Computed values

| Compound | Space group | Method | Remark | Result | expt. |
|---|---|---|---|---|---|
| TlFeS2 | I-4m2 | r2SCAN+rVV10 | - | calculated density 6.07 g/cm^3; decomposition energy (negative if stable) 38 meV/atom; cohesive energy 3.88 eV atom⁻¹ | TlFeS2 (raguinite): density = 6.4 g/cm³ (measured specific gravity) |
| NaTmTl₂ | P4/mmm | r2SCAN | 4f moments left out | magnetic moment 0.00 μB per atom | - |
| RbIO3 | R3m | HSE06 | - | electronic contribution to the dielectric constant 3.00; lowest zone-centre optical mode frequency 69 cm^-1; highest Γ-point phonon frequency including LO–TO splitting 837 cm^-1 | - |
| V2Os | I4/mmm | r2SCAN | - | volume per atom 13.3 Å3/atom | - |
| LiBaSn2 | Cmcm | PBEsol | - | intrinsic resistivity at 300 K 77.9 micro-ohm cm | - |
| Ba₃Hf₂O₇ | I4/mmm | HSE06 | - | calculated Eg^dir 5.29 eV | - |
| ZrAu₃ | Pmmn | r2SCAN | - | volume per atom 18.3 Å3/atom | - |
| Li2MoO3(TeO3) | P-3 | r2SCAN+rVV10 | - | formation energy -1.94 eV atom⁻¹ | - |